Zr(NEtMe)4 adsorbed on Ge(100)-(2×1), with one Cl on each dimer atom, not dissociated, surface concentration 0.39E14 cm-2 by r²SCAN+rVV10 (remark: the gap nearly closes, so it's sensitive to the cell and method; at best metastable, as a reacted form is lower in r2SCAN+rVV10) -> net Bader charge of the adsorbate 0.18 e, E_vac(after adsorption) − E_vac(before adsorption) -0.33 eV
MoF6 on pristine cubic (bixbyite) In2O3(111), not dissociated, surface concentration 0.56E14 cm-2 by r²SCAN+rVV10 (remark: partly dissociated, with a bond stretched by over 18%; at best metastable, as a reacted form is lower in r2SCAN+rVV10; a bond of the surface opens) -> net Bader charge of the adsorbate -0.55 e, E_vac(after adsorption) − E_vac(before adsorption) 0.86 eV